Relaxed structures from a DFT study of an ordered monolayer of the carboxylic acid C12H24O3 (R-COOH → RCOO* + H*, R = 11-hydroxyundecyl, H* on a surface anion) on bare GaN(10-10)

They can include metastable forms, forms that only their symmetry keeps from distorting, and reference structures, such as a clean host or a free molecule. Many lattices were held, and may come from another functional. Learned potentials proposed many of the starting structures, and made any amorphous part.

A slab (24 C, 24 Ga, 48 H, 24 N and 6 O atoms), relaxed in rev-vdW-DF2 with the first 24 atoms held:
126
Lattice="8.3763 4.5474 0 -2.4687 4.5474 0 0 0 48" pbc="T T F"
N 0.464 2.475 1
N 3.256 3.991 1
N 6.048 5.507 1
Ga 1.319 0.9 1.248
Ga 4.111 2.416 1.248
Ga 6.903 3.932 1.248
Ga -1.228 2.262 1.797
Ga 1.564 3.777 1.797
Ga 4.356 5.293 1.797
N -2.155 3.97 1.881
N 0.637 5.486 1.881
N 3.429 7.002 1.881
N -0.935 1.723 3.729
N 1.857 3.239 3.729
N 4.649 4.754 3.729
Ga -0.011 0.02 3.779
Ga 2.781 1.536 3.779
Ga 5.573 3.052 3.779
Ga 0.163 3.03 4.622
Ga 2.955 4.546 4.622
N -0.769 4.747 4.649
Ga 5.747 6.062 4.622
N 2.023 6.263 4.649
N 4.815 7.778 4.649
Ga 1.392 0.765 6.506
Ga 4.192 2.279 6.517
N 0.453 2.474 6.486
Ga 6.969 3.791 6.517
N 3.267 4.001 6.489
N 6.045 5.514 6.511
Ga -1.23 2.275 7.429
Ga 1.559 3.797 7.384
N -2.167 3.992 7.445
Ga 4.343 5.313 7.449
N 0.613 5.502 7.417
N 3.419 7.035 7.45
N 1.871 3.227 9.213
Ga 2.85 1.547 9.29
N -0.912 1.721 9.323
Ga 5.509 3.003 9.343
Ga 8.367 4.546 9.281
N 4.643 4.751 9.329
Ga 0.213 3.053 10.147
Ga 2.872 4.624 10.135
N -0.751 4.72 10.169
Ga 5.741 6.069 10.209
N 1.998 6.264 10.219
N 4.807 7.761 10.166
H -0.936 4.986 11.147
H 4.688 8.074 11.143
O 0.955 2.562 11.904
O 2.834 3.859 11.974
O 6.128 5.393 11.957
C 2.101 2.913 12.397
O 6.478 7.519 12.632
C 6.483 6.297 12.858
H 0.618 5.75 13.05
C 2.603 2.073 13.543
H 4.513 3.014 13.922
H -0.348 1.088 14.131
H 1.734 1.677 14.092
H 6.557 4.669 14.238
C 6.925 5.706 14.18
C 3.599 2.747 14.483
H 3.055 4.847 14.51
H -1.304 3.952 14.777
C 3.048 3.985 15.202
H 1.423 6.542 15.235
H 5.4 6.709 15.333
C 6.487 6.514 15.405
H 1.986 3.816 15.475
C -1.168 3.292 15.65
H -0.079 3.112 15.74
H 4.912 4.395 16.221
H 6.623 5.876 16.299
H 1.25 1.471 16.426
C 3.837 4.318 16.47
H 3.482 6.455 16.464
H 5.593 8.642 16.835
C -1.686 3.96 16.923
H 3.754 3.472 17.177
C 3.384 5.603 17.164
H 0.05 5.191 17.338
C -1.048 5.306 17.257
H 2.303 5.531 17.399
H -1.539 3.273 17.78
H 1.274 3.43 18.129
H 5.237 5.966 18.217
H 6.299 3.504 18.399
C 4.155 5.913 18.446
H -0.233 1.44 18.468
C 0.869 1.346 18.555
C 1.456 2.701 18.942
H 2.556 2.616 19.036
C 3.724 7.217 19.119
H 4.038 5.073 19.157
H 1.043 0.627 19.379
H 2.646 7.167 19.37
H 1.223 5.33 19.883
H -0.231 3.3 20.144
H 5.605 7.569 20.113
C 0.871 3.23 20.249
H 6.648 5.118 20.301
C 4.529 7.533 20.379
C 1.411 4.591 20.686
H 2.51 4.537 20.805
H 1.051 2.492 21.054
C 6.613 4.305 21.051
H 4.423 6.703 21.104
H 5.566 4.253 21.406
H 3.467 2.621 21.517
H 0.21 0.133 21.825
H -0.327 5.031 21.876
C 0.773 5.069 21.989
H 7.148 6.774 22.088
C 7.551 4.65 22.209
C 1.152 6.489 22.385
H 2.222 6.544 22.654
H 1.036 4.381 22.811
C 7.254 5.989 22.86
H 5.055 8.405 22.979
H 1.961 2.119 23.449
H 6.31 5.942 23.434
O 2.898 2.407 23.525
O -0.022 1.763 23.743
H -0.269 2.537 24.283

A slab (24 C, 24 Ga, 48 H, 24 N and 6 O atoms), relaxed in rev-vdW-DF2 with the first 24 atoms held:
126
Lattice="-8.053 1.5158 0 -0.3234 -6.0632 0 0 0 48" pbc="T T F"
N -2.652 -5.104 1
N -7.912 -2.072 1
N -5.12 -0.557 1
Ga -7.057 -3.647 1.248
Ga -4.265 -2.131 1.248
Ga -1.473 -0.616 1.248
Ga -1.551 -3.802 1.797
Ga -6.812 -0.77 1.797
Ga -4.02 0.746 1.797
N -5.271 -3.609 1.881
N -2.479 -2.093 1.881
N -7.74 0.939 1.881
N -1.259 -4.341 3.729
N -6.519 -1.309 3.729
N -3.727 0.207 3.729
Ga -0.334 -6.043 3.779
Ga -5.595 -3.012 3.779
Ga -2.803 -1.496 3.779
Ga -2.953 -4.549 4.622
N -6.677 -4.348 4.649
N -3.885 -2.832 4.649
Ga -8.214 -1.517 4.622
N -1.093 -1.316 4.649
Ga -5.422 -0.001 4.622
N -2.659 -5.099 6.512
Ga -6.984 -3.784 6.514
Ga -4.193 -2.267 6.507
N -7.927 -2.071 6.493
Ga -1.397 -0.748 6.511
N -5.113 -0.546 6.492
Ga -4.357 -5.297 7.443
Ga -1.561 -3.794 7.444
N -5.273 -3.583 7.419
N -2.491 -2.071 7.433
Ga -6.826 -0.743 7.39
N -7.764 0.973 7.434
N -6.514 -1.325 9.211
Ga -8.317 -4.517 9.331
Ga -5.632 -3.062 9.287
Ga -2.798 -1.489 9.262
N -3.733 0.202 9.346
N -1.264 -4.347 9.35
N -3.881 -2.827 10.13
Ga -8.188 -1.478 10.129
N -1.084 -1.328 10.14
Ga -5.517 0.061 10.143
Ga -2.976 -4.531 10.244
N -6.665 -4.335 10.212
H -4.035 -2.516 11.1
H -1.282 -1.049 11.127
O -5.469 -0.949 11.884
O -7.603 -1.749 11.96
O -3.034 -4.563 12.167
C -6.383 -1.727 12.349
O -1.94 -0.562 12.701
C -2.755 -5.529 13.015
H -7.745 -3.839 13.062
H -6.261 -4.772 13.203
H -4.903 -2.843 13.377
C -5.982 -2.642 13.478
C -6.812 -3.923 13.641
H -6.08 -2.023 14.39
C -3.09 -5.238 14.474
H -4.581 -0.327 14.531
H -3.599 -4.266 14.562
H -0.425 -0.975 14.69
H -3.114 -1.271 14.803
H -2.129 -5.16 15.018
C -7.141 -4.191 15.108
H -6.966 -0.283 15.061
C -3.611 -0.316 15.058
C -7.593 0.581 15.351
H -7.737 -3.339 15.493
H -6.212 -4.2 15.711
H -1.661 -2.375 16.486
H -5.638 -1.481 16.468
C -3.857 -0.262 16.567
H -4.152 -2.397 16.726
H -8.209 -1.715 16.837
C -8.011 0.438 16.813
H -4.381 0.674 16.841
C -4.682 -1.47 17.026
C -0.753 -2.343 17.12
H -2.89 -0.242 17.106
H -0.562 -0.193 17.1
H -7.112 0.471 17.459
H -2.884 -3.706 18.31
H -6.734 -2.805 18.271
C -4.999 -1.536 18.521
H -1.391 -4.596 18.625
H -5.235 -3.686 18.567
C -1.146 -2.448 18.593
H -5.567 -0.634 18.819
C -1.963 -3.695 18.923
C -5.807 -2.788 18.877
H -1.722 -1.547 18.881
H -4.065 -1.515 19.112
H -0.229 -2.433 19.215
H -7.876 -4.19 19.999
H -4.094 -5.05 20.129
H -6.059 0.993 20.336
C -2.336 -3.805 20.402
C -6.175 -2.914 20.356
H -2.281 0.109 20.411
C -6.973 -4.186 20.642
C -3.162 -5.051 20.72
H -2.888 -2.896 20.712
H -6.769 -2.031 20.66
H -1.403 -3.819 21.001
H -5.261 -2.883 20.977
H -0.843 -0.851 21.551
H -7.538 -0.414 21.917
C -7.405 -4.371 22.099
C -3.514 -5.164 22.201
C -8.047 0.513 22.241
H -4.163 -4.318 22.495
H -7.904 -3.447 22.457
O -3.886 -0.31 22.515
H -6.52 -4.52 22.743
H -2.59 -5.08 22.81
H -3.236 -0.956 22.879
H -1.624 -2.814 23.19
O -1.791 -1.96 23.633
C -0.56 -1.195 23.642
H -0.838 -0.229 24.092
H -7.877 -0.158 24.313

A slab (24 C, 24 Ga, 48 H, 24 N and 6 O atoms), relaxed in rev-vdW-DF2 with the first 24 atoms held:
126
Lattice="-8.053 1.5158 0 -0.3234 -6.0632 0 0 0 48" pbc="T T F"
N -2.652 -5.104 1
N -7.912 -2.072 1
N -5.12 -0.557 1
Ga -7.057 -3.647 1.248
Ga -4.265 -2.131 1.248
Ga -1.473 -0.616 1.248
Ga -1.551 -3.802 1.797
Ga -6.812 -0.77 1.797
Ga -4.02 0.746 1.797
N -5.271 -3.609 1.881
N -2.479 -2.093 1.881
N -7.74 0.939 1.881
N -1.259 -4.341 3.729
N -6.519 -1.309 3.729
N -3.727 0.207 3.729
Ga -0.334 -6.043 3.779
Ga -5.595 -3.012 3.779
Ga -2.803 -1.496 3.779
Ga -2.953 -4.549 4.622
N -6.677 -4.348 4.649
N -3.885 -2.832 4.649
Ga -8.214 -1.517 4.622
N -1.093 -1.316 4.649
Ga -5.422 -0.001 4.622
N -2.663 -5.101 6.486
Ga -6.976 -3.789 6.52
Ga -4.2 -2.262 6.511
N -7.91 -2.07 6.495
Ga -1.401 -0.748 6.502
N -5.121 -0.541 6.509
Ga -4.349 -5.285 7.44
Ga -1.567 -3.79 7.401
N -5.276 -3.57 7.45
N -2.494 -2.066 7.426
Ga -6.818 -0.758 7.437
N -7.762 0.952 7.418
N -1.291 -4.353 9.244
Ga -8.332 -4.516 9.28
Ga -5.633 -3.068 9.346
Ga -2.808 -1.485 9.252
N -6.512 -1.321 9.324
N -3.713 0.214 9.317
Ga -0.19 -3.048 10.119
N -1.083 -1.337 10.134
N -6.715 -4.339 10.211
N -3.853 -2.817 10.174
Ga -5.475 0.092 10.186
Ga -2.964 -4.538 10.261
H -4.059 -2.514 11.137
H -1.223 -1.032 11.107
O -1.845 -5.12 11.906
O -0.22 -3.534 12.016
O -5.122 -0.545 12.048
O -4.323 -4.667 12.07
C -0.819 -4.586 12.443
C -4.505 0.417 12.671
H -7.561 -4.469 13.245
C -8.301 -3.756 13.663
H -1.047 -5.872 14.132
H -6.843 -2.244 14.141
C -4.422 0.379 14.182
H -4.954 -3.551 14.275
H -3.296 -4.098 14.383
H -3.715 -0.425 14.466
H -1.02 -2.723 14.637
H -5.404 0.064 14.579
C -4.316 -4.324 14.736
C -7.624 -2.822 14.667
H -7.111 -3.445 15.423
C -0.525 -3.378 15.382
H -1.33 -3.954 15.879
H -7.022 -0.463 15.918
H -5.082 -2.15 16.227
C -4.383 -4.188 16.254
H -3.326 -2.299 16.271
C -7.851 -1.002 16.418
H -1.16 -0.829 16.413
H -5.341 -4.598 16.632
H -3.592 -4.797 16.733
C -4.258 -2.727 16.688
C -0.676 -1.502 17.149
H -7.371 -1.667 17.165
H -7.418 -4.719 17.645
H -1.497 -2.03 17.67
H -1.469 -4.967 18.182
C -4.288 -2.522 18.2
H -5.198 -0.565 18.173
H -3.437 -0.533 18.159
C -7.939 0.844 18.161
H -5.179 -3.027 18.619
C -4.304 -1.05 18.609
H -3.418 -3.029 18.662
C -1.031 -5.682 18.907
H -7.476 0.161 18.902
H -7.386 -2.934 19.437
H -1.561 -0.108 19.412
C -8.248 -3.416 19.941
H -5.585 -4.97 20.033
H -3.829 -4.889 20.139
H -1.323 -3.077 20.08
C -4.304 -0.838 20.122
C -4.387 0.632 20.531
H -7.811 -4.153 20.644
H -5.154 -1.387 20.565
H -3.397 -1.298 20.564
C -0.951 -3.876 20.752
H -1.844 -4.335 21.217
H -7.208 -1.317 21.369
H -5.617 -3.217 21.771
C -8.102 -1.773 21.835
C -4.827 -5.209 22.041
H -3.9 -3.243 22.179
H -1.01 -1.364 22.162
C -4.869 -3.723 22.407
H -5.418 0.356 22.414
H -7.736 -2.597 22.475
H -3.664 0.356 22.564
C -0.689 -2.255 22.74
H -1.58 -2.67 23.248
O -7.733 -0.371 23.708
C -5.21 -3.461 23.872
H -5.991 -1.629 23.988
H -6.205 -3.886 24.11
O -5.147 -2.07 24.218
H -0.093 -1.388 24.436
H -4.481 -3.972 24.525

A slab (12 C, 16 Ga, 24 H, 16 N and 3 O atoms), relaxed in rev-vdW-DF2 with the first 16 atoms held:
71
Lattice="0.3234 6.0632 0 -5.2608 3.0316 0 0 0 48" pbc="T T F"
N -4.797 5.507 1
N -2.005 7.022 1
Ga -3.942 3.932 1.248
Ga -1.15 5.448 1.248
Ga -1.228 2.262 1.797
Ga -3.697 6.809 1.797
N -2.155 3.97 1.881
N -4.624 8.518 1.881
N -0.935 1.723 3.729
N -3.404 6.27 3.729
Ga -0.011 0.02 3.779
Ga -2.48 4.567 3.779
N -3.561 3.231 4.649
N -0.769 4.747 4.649
Ga -5.098 6.062 4.622
Ga -2.306 7.578 4.622
Ga -3.865 3.791 6.516
Ga -1.077 5.312 6.514
N -4.806 5.504 6.496
N -2.004 7.03 6.493
Ga -1.238 2.27 7.438
N -2.157 3.989 7.43
Ga -3.711 6.834 7.394
N -4.648 8.549 7.441
N -3.395 6.253 9.225
Ga -5.206 3.064 9.328
Ga -2.516 4.511 9.296
N -0.941 1.711 9.355
Ga -5.077 6.098 10.121
Ga -2.718 1.577 10.15
N -3.558 3.241 10.235
N -0.767 4.737 10.151
H -0.916 5.032 11.126
O -2.353 6.632 11.928
O -4.515 5.917 11.981
C -3.3 5.906 12.397
H -4.17 3.322 12.848
H -1.996 4.503 13.313
C -2.975 4.966 13.536
C -4.049 3.907 13.778
H -5.019 4.406 13.954
H -4.709 7.426 14.344
H -2.806 5.586 14.439
H -2.791 2.427 14.746
C -3.728 2.984 14.951
C -4.539 8.062 15.236
H -0.22 5.599 15.377
H -0.295 2.504 15.819
H -3.533 3.587 15.861
H -3.346 6.632 16.35
C -4.303 7.18 16.461
C -0.174 3.151 16.709
H -1.13 3.701 16.81
H -0.92 6.725 17.307
H -4.175 7.823 17.354
H -4.275 4.743 17.834
C 0.04 2.277 17.944
C -1.109 1.304 18.2
H -2.05 1.873 18.321
H -1.752 4.82 18.668
H -5.085 5.958 18.832
C -0.583 6.479 19.429
H -4.868 8.989 19.35
C -1.698 5.443 19.58
H -2.67 5.966 19.665
H -0.865 1.054 20.332
H -0.53 4.031 20.74
O -2.47 3.441 20.799
H -3.366 3.823 20.847
C -1.518 4.521 20.779
H -1.563 5.097 21.723

A slab (12 C, 16 Ga, 24 H, 16 N and 3 O atoms), relaxed in rev-vdW-DF2 with the first 16 atoms held:
71
Lattice="5.5842 3.0316 0 -2.4687 4.5474 0 0 0 48" pbc="T T F"
N 0.464 2.475 1
N 3.256 3.991 1
Ga 1.319 0.9 1.248
Ga 4.111 2.416 1.248
Ga -1.228 2.262 1.797
Ga 1.564 3.777 1.797
N -2.155 3.97 1.881
N 0.637 5.486 1.881
N -0.935 1.723 3.729
N 1.857 3.239 3.729
Ga -0.011 0.02 3.779
Ga 2.781 1.536 3.779
Ga 0.163 3.03 4.622
Ga 2.955 4.546 4.622
N -0.769 4.747 4.649
N 2.023 6.263 4.649
Ga 1.391 0.756 6.519
Ga 4.19 2.284 6.512
N 0.45 2.47 6.498
N 3.265 4.002 6.492
Ga 1.556 3.795 7.385
Ga 4.343 5.31 7.448
N 0.635 5.513 7.417
N 3.405 7.024 7.452
N 1.864 3.222 9.221
Ga -2.41 4.576 9.338
Ga 0.273 6.033 9.285
N 4.65 4.743 9.362
Ga 0.143 3.152 10.124
Ga 2.915 4.52 10.151
N -0.764 4.771 10.212
N 2.034 6.234 10.182
H 1.867 6.546 11.148
O 2.937 3.646 11.945
O 0.816 2.818 11.962
C 2.013 2.848 12.382
H -1.389 4.863 12.814
H 0.862 5.921 13.149
C 2.395 1.87 13.471
C 1.301 0.846 13.758
H 0.373 1.376 14.041
H 3.417 5.874 14.195
H 2.674 2.45 14.372
H 0.103 3.825 14.553
C -0.803 4.389 14.848
C 3.636 6.446 15.12
H 2.718 7.027 15.344
H 2.384 4.043 15.701
H -0.542 4.92 15.785
H -0.82 1.798 16.021
C 3.9 5.476 16.269
C 2.691 4.607 16.604
H 1.83 5.259 16.853
H 1.523 2.143 17.088
H -1.386 3.011 17.172
H 3.835 3.026 17.537
C 2.936 3.635 17.757
C 1.752 2.707 18.013
H 0.847 3.309 18.224
H -1.814 4.76 18.345
H 3.164 4.213 18.673
H 0.451 5.704 18.965
C 1.981 1.715 19.155
C 0.825 0.726 19.31
H -0.109 1.273 19.541
H 2.133 2.272 20.101
H -0.451 3.688 20.185
C -1.398 4.218 20.379
O 3.178 6.221 20.391
H 2.31 6.648 20.522
H -1.315 4.689 21.379

A slab (12 C, 16 Ga, 24 H, 16 N and 3 O atoms), relaxed in rev-vdW-DF2 with the first 16 atoms held:
71
Lattice="0.3234 6.0632 0 -5.2608 3.0316 0 0 0 48" pbc="T T F"
N -4.797 5.507 1
N -2.005 7.022 1
Ga -3.942 3.932 1.248
Ga -1.15 5.448 1.248
Ga -1.228 2.262 1.797
Ga -3.697 6.809 1.797
N -2.155 3.97 1.881
N -4.624 8.518 1.881
N -0.935 1.723 3.729
N -3.404 6.27 3.729
Ga -0.011 0.02 3.779
Ga -2.48 4.567 3.779
N -3.561 3.231 4.649
N -0.769 4.747 4.649
Ga -5.098 6.062 4.622
Ga -2.306 7.578 4.622
Ga -3.87 3.796 6.514
Ga -1.075 5.307 6.516
N -4.805 5.509 6.493
N -1.999 7.029 6.496
Ga -1.23 2.275 7.438
N -2.171 3.981 7.428
Ga -3.711 6.834 7.393
N -4.639 8.555 7.439
N -3.397 6.253 9.224
Ga -2.415 4.567 9.294
Ga 0.264 6.034 9.326
N -0.923 1.72 9.355
N -3.557 3.223 10.146
Ga -2.35 7.58 10.116
Ga 0.157 3.137 10.155
N -0.782 4.748 10.234
H -3.728 3.506 11.12
O -4.271 5.56 11.918
O -2.514 7.003 11.975
C -3.129 5.944 12.36
H -0.449 5.591 12.813
H -2.42 4.056 12.987
C -2.445 5.085 13.398
C -1.037 5.557 13.747
H -1.082 6.594 14.125
H -3.58 8.275 14.221
H -3.104 5.025 14.285
H -0.24 3.64 14.374
C -0.333 4.671 14.772
C -4.21 8.247 15.131
H -4.641 3.239 15.456
H -1.833 2.075 15.675
H -0.946 4.591 15.691
H -3.358 6.412 15.912
C -3.49 7.465 16.228
C -2.452 1.994 16.589
H -2.591 3.033 16.949
H -4.98 4.913 17.11
H -4.128 7.427 17.133
H -1.215 6.219 17.276
C -1.695 1.188 17.644
C -0.347 1.8 18.018
H -0.497 2.837 18.377
H -2.89 4.732 18.475
H -1.996 7.151 18.551
H -4.719 2.991 18.73
C -4.85 4.032 19.08
C -3.485 4.641 19.402
H -3.608 5.668 19.792
H -0.204 0.927 19.998
H -2.564 2.787 20.024
C -2.688 3.821 20.399
O -1.401 4.45 20.569
H -0.861 3.895 21.16
H -3.223 3.769 21.368

A slab (24 C, 40 Ga, 48 H, 40 N and 6 O atoms), relaxed in rev-vdW-DF2 with the first 40 atoms held:
158
Lattice="-13.6372 -1.5158 0 -0.3234 -6.0632 0 0 0 48" pbc="T T F"
N -5.444 -6.62 1
N -13.497 -5.104 1
N -2.652 -5.104 1
N -10.705 -3.588 1
N -7.912 -2.072 1
Ga -12.642 -6.679 1.248
Ga -9.85 -5.163 1.248
Ga -7.057 -3.647 1.248
Ga -4.265 -2.131 1.248
Ga -1.473 -0.616 1.248
Ga -4.343 -5.317 1.797
Ga -12.396 -3.802 1.797
Ga -1.551 -3.802 1.797
Ga -9.604 -2.286 1.797
Ga -6.812 -0.77 1.797
N -10.855 -6.64 1.881
N -8.063 -5.125 1.881
N -5.271 -3.609 1.881
N -13.324 -2.093 1.881
N -2.479 -2.093 1.881
N -4.051 -5.856 3.729
N -12.104 -4.341 3.729
N -1.259 -4.341 3.729
N -9.312 -2.825 3.729
N -6.519 -1.309 3.729
Ga -11.179 -6.043 3.779
Ga -0.334 -6.043 3.779
Ga -8.387 -4.527 3.779
Ga -5.595 -3.012 3.779
Ga -2.803 -1.496 3.779
N -12.261 -7.38 4.649
Ga -5.745 -6.065 4.622
N -9.469 -5.864 4.649
Ga -2.953 -4.549 4.622
N -6.677 -4.348 4.649
Ga -11.006 -3.033 4.622
Ga -0.161 -3.033 4.622
N -3.885 -2.832 4.649
Ga -8.214 -1.517 4.622
N -1.093 -1.316 4.649
Ga -12.574 -6.813 6.508
N -5.448 -6.611 6.489
Ga -9.762 -5.315 6.527
N -13.506 -5.1 6.49
N -2.645 -5.097 6.491
Ga -6.984 -3.785 6.527
N -10.703 -3.598 6.487
Ga -4.194 -2.264 6.512
N -7.912 -2.06 6.52
Ga -1.399 -0.754 6.514
Ga -7.132 -6.79 7.43
N -10.877 -6.642 7.427
Ga -4.356 -5.284 7.392
Ga -12.413 -3.777 7.39
Ga -1.558 -3.784 7.429
N -5.282 -3.566 7.439
Ga -9.621 -2.293 7.416
N -13.337 -2.056 7.438
N -2.496 -2.077 7.424
N -8.077 -5.088 7.457
N -4.039 -5.859 9.22
N -12.108 -4.362 9.222
Ga -11.143 -6.05 9.282
N -1.247 -4.336 9.336
Ga -5.639 -3.061 9.329
N -9.324 -2.865 9.339
Ga -2.746 -1.483 9.287
N -6.477 -1.302 9.348
Ga -0.062 -0.021 9.321
Ga -8.337 -4.567 9.415
Ga -8.278 -1.396 9.965
Ga -2.987 -4.537 10.118
Ga -11.059 -3.06 10.147
Ga -0.193 -2.907 10.128
N -3.874 -2.832 10.146
N -9.491 -5.876 10.188
Ga -5.731 -5.939 10.173
N -11.934 -1.343 10.166
N -1.118 -1.295 10.224
N -6.667 -4.331 10.264
H -12.439 -7.11 11.134
H -4.036 -2.545 11.121
O -4.856 -6.518 11.923
O -13.089 -4.983 11.9
O -3.073 -5.097 11.982
O -11.184 -3.731 11.995
C -3.733 -6.117 12.398
C -11.934 -4.704 12.38
H -9.503 -5.618 12.493
H -7.307 -1.212 12.894
H -0.766 -0.733 12.901
H -11.916 -6.594 13.314
H -2.978 -1.911 13.313
H -9.674 -1.863 13.404
C -9.901 -5.766 13.51
C -11.426 -5.616 13.468
C -2.817 -0.841 13.541
H -5.268 -2.84 13.595
C -1.342 -0.571 13.831
H -7.64 -3.475 13.898
C -7.655 -1.307 13.943
C -9.164 -1.086 14.01
H -1.524 -5.574 14.107
H -9.455 -4.981 14.145
H -11.828 -5.248 14.428
H -12.368 -2.846 14.443
H -3.442 -0.643 14.433
H -7.465 -6.557 14.496
C -7.221 -2.656 14.513
C -5.704 -2.797 14.611
H -0.933 -2.54 14.612
H -5.486 -4.94 14.918
H -3.147 -4.112 14.88
C -0.828 -1.487 14.942
H -5.301 -1.878 15.083
H -9.513 -1.241 15.051
C -13.01 -2.758 15.342
C -5.244 -3.994 15.442
H -7.658 -2.767 15.526
H -10.509 -3.671 15.636
H -12.88 -1.72 15.705
C -3.756 -3.934 15.788
H -1.476 -1.39 15.836
H -12.841 -4.764 16.125
H -3.519 -2.905 16.119
H -8.586 -5.001 16.342
H -1.226 -4.897 16.395
H -5.826 -4.014 16.384
C -12.524 -3.741 16.41
H -3.534 -5.95 16.59
C -11.008 -3.737 16.622
H -10.909 -5.883 16.834
H -6.604 -6.457 16.859
C -3.336 -4.904 16.892
H -10.705 -2.825 17.172
C -10.499 -4.988 17.344
C -1.867 -4.739 17.281
C -8.974 -5.093 17.375
H -13.039 -3.54 17.368
H -8.597 -1.188 17.438
H -1.678 -3.702 17.617
H -3.979 -4.747 17.782
C -6.937 -6.525 17.91
H -8.552 -4.236 17.936
C -8.46 -6.401 17.979
H -6.55 -2.62 17.955
H -1.289 -0.68 18.057
H -6.463 -5.681 18.446
C -1.428 -5.697 18.372
H -10.906 -5.025 18.372
O -4.665 -1.784 18.361
C -6.099 -1.763 18.496
O -13.661 -6.995 18.611
H -4.342 -2.671 18.605
H -8.798 -6.484 19.029
H -2.012 -5.519 19.297
H -13.035 -1.567 19.285
H -6.388 -1.847 19.563

A slab (24 C, 40 Ga, 48 H, 40 N and 6 O atoms), relaxed in rev-vdW-DF2 with the first 40 atoms held:
158
Lattice="-13.6372 -1.5158 0 -0.3234 -6.0632 0 0 0 48" pbc="T T F"
N -5.444 -6.62 1
N -13.497 -5.104 1
N -2.652 -5.104 1
N -10.705 -3.588 1
N -7.912 -2.072 1
Ga -12.642 -6.679 1.248
Ga -9.85 -5.163 1.248
Ga -7.057 -3.647 1.248
Ga -4.265 -2.131 1.248
Ga -1.473 -0.616 1.248
Ga -4.343 -5.317 1.797
Ga -12.396 -3.802 1.797
Ga -1.551 -3.802 1.797
Ga -9.604 -2.286 1.797
Ga -6.812 -0.77 1.797
N -10.855 -6.64 1.881
N -8.063 -5.125 1.881
N -5.271 -3.609 1.881
N -13.324 -2.093 1.881
N -2.479 -2.093 1.881
N -4.051 -5.856 3.729
N -12.104 -4.341 3.729
N -1.259 -4.341 3.729
N -9.312 -2.825 3.729
N -6.519 -1.309 3.729
Ga -11.179 -6.043 3.779
Ga -0.334 -6.043 3.779
Ga -8.387 -4.527 3.779
Ga -5.595 -3.012 3.779
Ga -2.803 -1.496 3.779
N -12.261 -7.38 4.649
Ga -5.745 -6.065 4.622
N -9.469 -5.864 4.649
Ga -2.953 -4.549 4.622
N -6.677 -4.348 4.649
Ga -11.006 -3.033 4.622
Ga -0.161 -3.033 4.622
N -3.885 -2.832 4.649
Ga -8.214 -1.517 4.622
N -1.093 -1.316 4.649
Ga -12.568 -6.818 6.526
N -5.452 -6.616 6.491
Ga -9.778 -5.296 6.512
N -13.495 -5.092 6.52
N -2.65 -5.115 6.488
Ga -6.983 -3.787 6.514
N -10.708 -3.58 6.489
Ga -4.197 -2.266 6.508
N -7.906 -2.065 6.492
Ga -1.386 -0.768 6.527
Ga -7.142 -6.816 7.429
N -10.866 -6.599 7.439
Ga -4.36 -5.293 7.39
N -8.08 -5.11 7.425
Ga -12.392 -3.759 7.43
Ga -1.567 -3.809 7.415
N -5.283 -3.572 7.439
Ga -9.616 -2.253 7.392
N -2.5 -2.095 7.427
N -13.338 -2.058 7.457
N -4.054 -5.879 9.223
N -9.298 -2.828 9.221
Ga -11.223 -6.094 9.328
Ga -8.329 -4.515 9.287
N -1.27 -4.382 9.339
N -12.061 -4.336 9.348
Ga -5.645 -3.054 9.323
Ga -2.767 -1.503 9.282
N -6.506 -1.305 9.338
Ga -13.597 -1.537 9.413
Ga -0.224 -2.913 9.964
N -9.458 -5.863 10.145
Ga -5.776 -5.939 10.129
Ga -3.004 -4.578 10.146
Ga -8.248 -1.504 10.116
N -6.701 -4.328 10.226
Ga -10.99 -2.91 10.172
N -3.88 -2.861 10.167
N -1.114 -1.33 10.187
N -12.249 -7.365 10.262
H -9.619 -5.577 11.12
H -4.062 -2.565 11.135
O -5.03 -6.499 11.902
O -10.114 -3.487 11.927
O -3.119 -5.257 11.995
O -8.342 -2.054 11.983
C -3.871 -6.228 12.378
C -8.996 -3.076 12.404
H -1.117 -1.11 12.488
H -12.888 -4.304 12.931
H -6.361 -3.776 12.878
H -3.529 -2.062 13.294
H -8.583 -4.916 13.363
H -1.618 -3.4 13.453
C -1.516 -1.238 13.508
C -3.04 -1.086 13.459
H -10.882 -5.94 13.646
C -8.4 -3.844 13.558
C -6.915 -3.586 13.815
H -13.253 -6.521 14.046
C -13.236 -4.354 13.984
C -1.107 -2.61 14.042
H -6.757 -2.521 14.064
H -1.071 -0.44 14.127
H -4.3 -4.379 14.389
H -3.445 -0.726 14.422
H -9.005 -3.606 14.454
H -12.719 -3.521 14.503
C -12.806 -5.68 14.608
H -6.52 -5.542 14.637
C -11.289 -5.84 14.67
C -6.392 -4.483 14.937
H -8.434 -1.102 14.88
H -10.861 -4.9 15.075
H -1.458 -2.739 15.085
H -10.777 -1.903 15.083
C -4.923 -4.256 15.297
C -10.818 -7 15.547
H -13.217 -5.737 15.636
H -2.418 -5.177 15.6
H -4.769 -3.204 15.611
C -9.313 -6.961 15.816
H -7.012 -4.351 15.845
H -4.767 -6.241 16.109
H -9.026 -5.924 16.092
H -6.439 -1.814 16.327
H -0.176 -0.506 16.343
C -4.435 -5.221 16.383
H -11.356 -6.963 16.514
C -2.917 -5.239 16.586
H -8.711 -2.887 16.646
H -2.509 -1.32 16.779
H -11.91 -3.58 16.902
C -8.518 -1.834 16.928
H -2.594 -4.337 17.143
C -7.034 -1.641 17.245
H -4.941 -5.01 17.343
C -2.106 -0.433 17.311
C -0.584 -0.557 17.372
H -7.175 -6.655 17.542
H -0.59 -2.712 17.546
H -10.1 -5.081 17.607
H -4.627 -2.578 17.799
H -9.116 -1.647 17.839
H -0.485 -5.749 17.91
C -12.22 -3.539 17.965
C -0.101 -1.848 18.037
H -6.736 -3.615 18.108
H -12.281 -5.684 18.28
H -2.535 -0.472 18.329
H -11.71 -2.664 18.408
C -6.521 -2.554 18.351
O -10.317 -4.995 18.555
O -5.12 -2.366 18.613
C -11.735 -4.8 18.669
H -0.433 -1.866 19.091
H -7.028 -2.331 19.302
H -11.934 -4.74 19.75
